DFT results

Within DD-PBE0 on HSE06 geometries, As on Ga's site next to Ga on As's site in zinc-blende GaAs in F-43m (charge -1, spin 1/2, about C3v symmetry) (remark: this charge is never the stable one) is found to have a sum of As atomic spin populations of 0.73 electrons and a sum of Ga atomic spin populations of 0.27 electrons.